yttrium scandate (YScO3) [R-3, no. 148] was studied in r²SCAN, where its energy separation ΔE to the next valence band equals 0.01 eV.

LaCo2Ge2 [P4/nmm, no. 129] was studied in r²SCAN, where its max. atomic-sphere spin moment m_s equals 1.53 μ_B.

Within r²SCAN, CeAm2O6 [P-3m1, no. 164] is found to have an Im ε_inter at ħω = 3 eV of 3.9 and an Im ε_inter at ħω = 5 eV of 4.5.

TaNbIr2 [P4/mmm, no. 123] was studied in r²SCAN, where its unscreened Drude plasma energy equals 7.66 eV, its lowest plasmon energy ħω_pl equals 13.61 eV, its solar absorptivity of the opaque material equals 37 %, its daylight transmittance of a 10 nm film equals 16 %, its width of the hyperbolic region equals 0.00 eV and its mean imaginary part of the interband dielectric function from 800 to 2500 nm equals 14.

Within r²SCAN, Au5In [C2/m, no. 12] is found to have a rigidity modulus of 15.8 GPa, a Young's modulus of elasticity of 45.7 GPa, a Poisson ratio of 0.44, a volumetric mass density of 16.8 g cm⁻³, a bulk modulus under hydrostatic loading of 136 GPa and an elastic anisotropy index Aᵁ of 0.97.

HgGeF5 [P-1, no. 2] was studied in HSE, where its theoretical E_g^dir equals 4.22 eV, its theoretical band gap including spin-orbit coupling equals 3.68 eV and its theoretical smallest direct gap including spin–orbit coupling (SOC) equals 4.21 eV.

Within r²SCAN, Mg6PdAu5 [Immm, no. 71] (remark: metallic, and in good metals electrons carry most of the heat) is found to have a Pugh's ratio B/G of 2.79, a longitudinal wave velocity of 3.75 km s⁻¹, a sound velocity v_T (shear mode) of 1.85 km s⁻¹, a v_m of 2.07 km s⁻¹, a T_Debye of 239 K and a theoretical minimum κ_L of 0.62 W/mK.

Cu2PuCl8 [P-1, no. 2] was studied in r²SCAN+rVV10, where its net spin moment equals 0.18 Bohr magnetons per atom.